DFT results

Task: estimate the PBE result for a two-dimensional (2D) nanosheet of BiSbSeTe2 (biaxial strain ε∥ = +4%).
Answer: lowest ω_opt(Γ) (< 0 if imaginary) 35.79 cm⁻¹

Q: What does LDA give for B6PSb5 in P3m1, No. 156?
A: The lowest ω_opt(Γ) (< 0 if imaginary) is 59.39 cm⁻¹.

Q: What does PBE give for TlPbI3 in Pm-3m (at 4 GPa)?
A: The lowest ω_opt(Γ) (< 0 if imaginary) is -44.54 cm⁻¹.

Task: estimate the SevenNet-l3i5 (machine-learned potential) result for wurtzite CdSe in P63mc.
Answer: lowest ω_opt(Γ) (< 0 if imaginary) 33.80 cm⁻¹